HSE06 gives Au2InMg3 in P4/mmm an electronic density of states near the Fermi level (within about 0.2 eV) of 0.281 states/eV per atom. r²SCAN predicts that ordered Cd0.5Zn0.5GeSb2 in I-4 has a ρ of 5.604 g/cc, an average nearest-neighbor distance ⟨d_NN⟩ of 2.674 angstrom, a length of lattice vector a of 6.252 angstrom, a c-axis lattice parameter of 12.28 angstrom and an average Ge-site bond length (4 nearest neighbors) of 2.664 angstrom. PET-OMAD-S (machine-learned potential) predicts that Mg3P2 (magnesium phosphide) in P-3m1 has a single-crystal elastic constant C44 of 31.46 GPa, a ν_H of 0.304, an aggregate compressional wave velocity V_P of 6.516 km s⁻¹, a v_t (polycrystal) of 3.457 km s⁻¹ and an elastic-constant Debye temperature T_D of 429.3 K. r²SCAN gives MoPd in Pmma a compression modulus of 248 GPa. vdW-DF3-opt2 predicts that PbSe2 (lead diselenide) in I4/mcm has a computed E_gap of 0.0 eV. LDA gives LiScTe2 in P-3m1 a computed smallest direct gap of 1.131 eV. HSE06 predicts that InRb2Sr in P4/mmm has an average volume per atom of 58 Å^3/atom. r2SCAN+D4 gives AsInSeZn in R3m a harmonic mean of the directional hole effective masses of 0.132 m0.